DFT results

At the MACE-MPA-0 (machine-learned potential) level, the (1 0 0) face of Ca4FeO5 (I4/m, tetragonal) (11.0 Å thin film) shows a surface formation energy of 1.0 J m⁻².